DFT results

r²SCAN+rVV10 predicts that BiGe₁₆Te₁₅ (space group R3̄m) has a mass density of 5.92 g/cm³, an energy relative to the most stable decomposition products of 28 meV/atom, an atomisation energy per atom of 3.32 eV per atom and an electronic density of states at the Fermi level N(EF) of 0.10 per eV per atom.

r²SCAN+rVV10 predicts that In₄SnBi₂Te (space group I4̄2m) has a mass density of 6.32 g/cm³, an energy relative to the most stable decomposition products of 12 meV/atom, an atomisation energy per atom of 2.82 eV per atom and an electronic density of states at the Fermi level N(EF) of 0.00 per eV per atom.